| Compound | Symmetry | Case | Functional | Remark | Result | observed |
|---|---|---|---|---|---|---|
| third activated complex of the reaction in which H3PO4 splits the indium–antimony bond of InCl2(H2O)-SbH2 (a cluster mimicking InSb) in aqueous solution | - | 3 further explicit waters, etchant at 1 mol/L, a path on which the metal first binds the new group; at this point: In-Sb breaks | ωB97M-V/SMD//B3LYP-D4 | - | WBI(In–Sb_leaving) 0.10; intrinsic atomic orbital partial charge on the central indium atom 1.31 e; IAO partial charge of the leaving antimony atom 0.37 e | - |
| CoSi2 | Fm-3m | (331) surface, outer planes as cut: Co/Si/Si/Co at depths of 0.0/0.3/0.9/1.2 Å | r2SCAN+rVV10//rev-vdW-DF2 | not checked against measurements | work function Φ 4.64 eV | CoSi2 (Fm-3m): work function 4.4 eV |
| gaseous ZrFCl3 | - | name: trichlorofluorozirconium | ωB97M-V without VV10//ωB97X-D3(BJ) | - | permanent electric dipole moment 0.02 D | - |
| Al3Sc | Pm-3m, No. 221 | self-supporting film (orientation (100), thickness 0.61 nm), 3 atomic planes, top and bottom surfaces terminated by aluminum | DFT-r2SCAN | this method missed its lab check on elements' work functions | work function Φ 4.55 eV | - |
| PtAl2 | Fm-3m, No. 225 | V_Al–F complex, F with 2 Al neighbors, one Pt vacates its site to form the antisite Pt_Al | DFT-r2SCAN | not checked against measurements; a lower, broken-up form of the interstitial isn't counted | binding energy of interstitial fluorine to the vacancy excluding ZPE (positive for attraction) 0.97 eV; ZPE-corrected binding energy of interstitial fluorine to the vacancy (positive for attraction) 0.98 eV | - |
| adsorbate-free Ru(0001) | - | band of the Mo-Cl stretch of Cl bonded to Mo (mixed with the Ru-O stretch of O bonded to Mo and Ru; one mode per cell) at the reacting site after the step MoO2Cl2 → MoO2Cl* + Cl*, supercell cross-section 1.0 nm² | r2SCAN+rVV10 | such values missed their lab check in r2SCAN+rVV10; the product may have lower forms | ν̃_harm 402 1/cm | - |
| Y2Cu2In | P4/mbm, No. 127 | cell and coordinates from the r²SCAN meta-GGA | r2SCAN + spin-orbit coupling + Boltzmann transport with a constant mean free path | not checked against measurements | relative resistivity change in a transverse magnetic field (orbital effect, averaged over three axes, B times mean free path of 100 T nm) 3.5 %; relative resistivity change in a transverse magnetic field (orbital effect, averaged over three axes, B times mean free path of 1000 T nm) 54 %; longitudinal orbital MR (three-axis average, field × mean free path = 100 T nm) 1.1 %; longitudinal orbital MR (three-axis average, field × mean free path = 1000 T nm) 15 % | - |
| amorphous In-Zn mixed oxide with a molar In-to-Zn ratio of 1:3 | - | O atom (bonded to 1 In and 3 Zn at 1.95 to 2.14 Å), defect-free quenched configuration #4 | DFT-r2SCAN | such values missed their lab check; a learned potential made the glass | ¹⁷O NMR quadrupolar coupling parameter C_Q 3.16 MHz; asymmetry parameter of the nuclear quadrupole interaction 0.28 | - |